Simulation summary

crystal	symmetry	functional	result
tetragonal ordered Zr<sub>0.5</sub>Ti<sub>0.5</sub>Ga	P4/mmm	r2SCAN	electrons per atom (filled shells, Zr 4d) 3.3; band centre from the Fermi level (filled shells, Zr 4d) -2.11 eV; electrons per atom (filled shells, Ti 3d) 2.8; band centre from the Fermi level (filled shells, Ti 3d) -1.54 eV; electrons per atom (filled shells, Ga 4s) 1.1; band centre from the Fermi level (filled shells, Ga 4s) -6.88 eV
monoclinic In<sub>7</sub>Zr<sub>3</sub>	C2/m	r2SCAN	electrons per atom (filled shells, Zr 4d) 3.2; band centre from the Fermi level (filled shells, Zr 4d) -1.93 eV; electrons per atom (filled shells, In 5s) 1.1; band centre from the Fermi level (filled shells, In 5s) -5.99 eV; electrons per atom (filled shells, In 5p) 2.1; band centre from the Fermi level (filled shells, In 5p) -3.52 eV
triclinic C<sub>18</sub>H<sub>15</sub>FN<sub>2</sub>O<sub>2</sub>	P-1	r2SCAN+rVV10	electrons per atom (filled shells, C 2p) 2.8; band centre from the valence band top (filled shells, C 2p) -5.07 eV; electrons per atom (filled shells, H 1s) 0.7; band centre from the valence band top (filled shells, H 1s) -5.89 eV; electrons per atom (filled shells, O 2p) 4.4; band centre from the valence band top (filled shells, O 2p) -4.19 eV
monoclinic Bi<sub>2</sub>Cs<sub>2</sub>PaTe<sub>6</sub>	C2/m	r2SCAN+rVV10	electrons per atom (filled shells, Pa 5f) 1.8; band centre from the valence band top (filled shells, Pa 5f) -0.67 eV; electrons per atom (filled shells, Te 5s) 1.8; band centre from the valence band top (filled shells, Te 5s) -10.87 eV; electrons per atom (filled shells, Te 5p) 4.6; band centre from the valence band top (filled shells, Te 5p) -2.36 eV
orthorhombic Cu<sub>4</sub>NbTi	Immm	r2SCAN	electrons per atom (filled shells, Ti 3d) 3.0; band centre from the Fermi level (filled shells, Ti 3d) -1.75 eV; electrons per atom (filled shells, Nb 4d) 4.6; band centre from the Fermi level (filled shells, Nb 4d) -2.29 eV; electrons per atom (filled shells, Cu 3d) 9.7; band centre from the Fermi level (filled shells, Cu 3d) -3.31 eV
TiCoRuZn	F-43m	r2SCAN	electrons per atom (filled shells, Ti 3d) 2.9; band centre from the Fermi level (filled shells, Ti 3d) -2.02 eV; electrons per atom (filled shells, Co 3d) 7.9; band centre from the Fermi level (filled shells, Co 3d) -1.66 eV; electrons per atom (filled shells, Ru 4d) 7.7; band centre from the Fermi level (filled shells, Ru 4d) -2.08 eV
hexagonal IrMgSiZn	P6<sub>3</sub>mc	r2SCAN	electrons per atom (filled shells, Ir 5d) 8.4; band centre from the Fermi level (filled shells, Ir 5d) -3.36 eV; electrons per atom (filled shells, Zn 3d) 10; band centre from the Fermi level (filled shells, Zn 3d) -7.50 eV; electrons per atom (filled shells, Si 3p) 3.3; band centre from the Fermi level (filled shells, Si 3p) -4.05 eV
monoclinic AlCrMn<sub>8</sub>Ta<sub>2</sub>	Cm	r2SCAN	electrons per atom (filled shells, Ta 5d) 4.2; band centre from the Fermi level (filled shells, Ta 5d) -2.25 eV; electrons per atom (filled shells, Cr 3d) 5.0; band centre from the Fermi level (filled shells, Cr 3d) -2.07 eV; electrons per atom (filled shells, Mn 3d) 5.7; band centre from the Fermi level (filled shells, Mn 3d) -2.85 eV
orthorhombic B<sub>6</sub>La<sub>3</sub>Ru<sub>8</sub>	Fmmm	r2SCAN	electrons per atom (filled shells, La 5d) 2.0; band centre from the Fermi level (filled shells, La 5d) -2.64 eV; electrons per atom (filled shells, La 4f) 0.2; band centre from the Fermi level (filled shells, La 4f) -1.60 eV; electrons per atom (filled shells, Ru 4d) 7.2; band centre from the Fermi level (filled shells, Ru 4d) -2.38 eV
tetragonal Cu<sub>2</sub>GdSn<sub>2</sub>	P4/nmm	r2SCAN	electrons per atom (filled shells, Gd 5d) 2.2; band centre from the Fermi level (filled shells, Gd 5d) -2.37 eV; electrons per atom (filled shells, Gd 4f) 7.1; band centre from the Fermi level (filled shells, Gd 4f) -5.99 eV; electrons per atom (filled shells, Cu 3d) 9.7; band centre from the Fermi level (filled shells, Cu 3d) -3.48 eV
monoclinic AlCa<sub>2</sub>In<sub>3</sub>Ir<sub>2</sub>	Cm	r2SCAN	electrons per atom (filled shells, Al 3p) 2.2; band centre from the Fermi level (filled shells, Al 3p) -3.05 eV
trigonal B<sub>2</sub>Be<sub>2</sub>CaFKO<sub>6</sub>	P-31c	r2SCAN	electrons per atom (filled shells, F 2p) 5.6; band centre from the valence band top (filled shells, F 2p) -3.82 eV
orthorhombic IrNb<sub>12</sub>Rh<sub>3</sub>	Pmmm	r2SCAN	electrons per atom (filled shells, Nb 4d) 4.2; band centre from the Fermi level (filled shells, Nb 4d) -2.33 eV; electrons per atom (filled shells, Rh 4d) 8.1; band centre from the Fermi level (filled shells, Rh 4d) -3.26 eV; electrons per atom (filled shells, Ir 5d) 7.8; band centre from the Fermi level (filled shells, Ir 5d) -3.60 eV
orthorhombic AuRb<sub>2</sub>Se<sub>4</sub>V	Fddd	r2SCAN+rVV10	electrons per atom (filled shells, Se 4p) 4.7; band centre from the valence band top (filled shells, Se 4p) -2.40 eV
hexagonal NbSe<sub>2</sub>Sn	P6<sub>3</sub>/mmc	r2SCAN	electrons per atom (filled shells, Sn 5s) 1.7; band centre from the Fermi level (filled shells, Sn 5s) -6.53 eV; electrons per atom (filled shells, Sn 5p) 2.1; band centre from the Fermi level (filled shells, Sn 5p) -3.10 eV; electrons per atom (filled shells, Nb 4d) 4.3; band centre from the Fermi level (filled shells, Nb 4d) -2.66 eV
orthorhombic Co<sub>7</sub>Fe	Immm	r2SCAN	electrons per atom (filled shells, Fe 3d) 6.7; band centre from the Fermi level (filled shells, Fe 3d) -3.40 eV; electrons per atom (filled shells, Co 3d) 7.7; band centre from the Fermi level (filled shells, Co 3d) -3.25 eV